DFT results

Y3Zn9Al2 in C2/m, Cd substituting for Al, site fraction 1/4 by HSE06 (remark: doubtful: it includes the strain energy of another functional's geometry) → energy of substitution 0.4 eV